near-interface trivalent silicon (two N back bonds, one O back bond), Si4O5N2 on Si(001), 1.9 Å into the amorphous Si4O5N2 from interface 1, total charge 0, reaction: Si-Cl + H2O → Si-OH + HCl | DFT-r2SCAN (remark: one path at one site in one model; more than one step, with one saddle converged; not checked against measurements) | transition-state energy relative to the isolated neutral passivated site and gas-phase H2O: 1.38 eV